Calculated properties

Q: What does r2SCAN give for Ag2Cd4ClS7Tl2 (space group Cm) (far pair)?
A: The length of lattice vector a is 25.11 Å, the lattice parameter b is 8.396 Å, the c-axis length is 8.370 Å and the shortest Cl···Cl pair distance d_min is 5.106 Å.

Task: estimate the WC result for the (010) Ga4Se3Te3 surface (space group Cm) (4.0 Å film).
Answer: E_vac − E_VBM 5.23 eV

Task: estimate the r2SCAN result for a Sc substitutional on Al (Sc_{Al}) (6-fold site) in delta-Al3Ni2 (space group P-3m1) (1 in 18).
Answer: DOS near EF (about ±0.4 eV) 0.287 states/eV per atom

Q: What does r2SCAN give for the (001) PdRu5Zr6 surface (space group Immm) (20.7 Å film)?
A: The WF is 4.12 eV.